Computed values

formula	space group	system	method	remark	result
monoclinic hafnium dioxide	-	H in an interstitial position adjacent to a Ca dopant on a Hf site (H(i)–Ca(Hf)), charge 0, spin 1/2, about C1 symmetry, nucleus: Hf with 7 O at 2.04 to 2.24 Å, 3.45 Å from the atom with the most spin, mean of 2 alike	r2SCAN on HSE06 geometries	this charge is never the stable one	net spin on the atom (in its Voronoi cell) -0.004 electrons
3C-SiC	F-43m	Mn on Si's site, 3C polytype, charge +1, spin 1, about Td symmetry, nucleus: Mn with 4 C at 1.92 Å, part of the defect and with the most spin	PBEsol on HSE06 geometries	may be spin-contaminated	net spin on the atom (in its Voronoi cell) 2.040 electrons
zircon-type hafnium orthosilicate	-	vacancy on the O sublattice adjacent to a B dopant on a Si site (V(O)–B(Si)), charge 0, spin 1/2, about Cs symmetry, nucleus: Si with 4 O at 1.62 to 1.64 Å, 2.95 Å from the atom with the most spin	r2SCAN on HSE06 geometries	-	net spin on the atom (in its Voronoi cell) 0.008 electrons
hafnium zirconate	Pc	Co dopant on a Hf site (Co(Hf)), polar orthorhombic phase, Hf and Zr in alternate (001) planes, charge +1, spin 1, about C1 symmetry, nucleus: Hf with 7 O at 2.01 to 2.55 Å, 4.09 Å from the atom with the most spin	DD-PBE0 on HSE06 geometries	a lower, rearranged state exists; the ground state is unsure	net spin on the atom (in its Voronoi cell) -0.006 electrons
diamond cubic elemental silicon	Fd-3m	substitutional Sn atom adjacent to a substitutional Pt atom (Sn(Si)–Pt(Si)), charge -1, spin 1/2, about C1 symmetry, nucleus: Si with 1 Pt at 2.31 Å and 3 Si at 2.32 to 2.38 Å, 2.31 Å from the atom with the most spin	PBEsol on HSE06 geometries	not a gapped ground state in this method; sensitive to the k-mesh	net spin on the atom (in its Voronoi cell) 0.061 electrons
α-aluminium oxide	R-3c	Zr dopant on an Al site adjacent to a Hf dopant on an Al site (Zr(Al)–Hf(Al)), charge +1, spin 1/2, about C3 symmetry, nucleus: Zr with 6 O at 2.02 to 2.18 Å, part of the defect and with the most spin	HSE06 hybrid DFT	-	net spin on the atom (in its Voronoi cell) 0.442 electrons; net s spin on the atom (in its PAW sphere) 0.038 electrons; net p spin on the atom (in its PAW sphere) -0.002 electrons; net d spin on the atom (in its PAW sphere) 0.339 electrons; net f spin on the atom (in its PAW sphere) 0.002 electrons
monoclinic zirconium oxide	P21/c	native O interstitial adjacent to a Nb dopant on a Zr site (O(i)–Nb(Zr)), charge -2, spin 1/2, about C1 symmetry, nucleus: Zr with 7 O at 2.05 to 2.38 Å, 3.42 Å from the atom with the most spin	r2SCAN on HSE06 geometries	-	net spin on the atom (in its Voronoi cell) 0.006 electrons
zinc-blende gallium(III) phosphide	-	H in an interstitial position adjacent to a Si dopant on a Ga site (H(i)–Si(Ga)), charge +1, spin 1/2, about C3v symmetry, nucleus: Ga with 4 P at 2.34 to 2.35 Å, 2.34 Å from the atom with the most spin, mean of 3 alike	r2SCAN on HSE06 geometries	this charge is never the stable one	net spin on the atom (in its Voronoi cell) 0.000 electrons
cassiterite (stannic oxide)	-	Ga dopant on a Sn site adjacent to a F dopant on an O site (Ga(Sn)–F(O)), charge +1, spin 1/2, about Cs symmetry, nucleus: Sn with 6 O at 2.02 to 2.21 Å, 2.21 Å from the atom with the most spin	PBEsol on HSE06 geometries	-	net spin on the atom (in its Voronoi cell) -0.006 electrons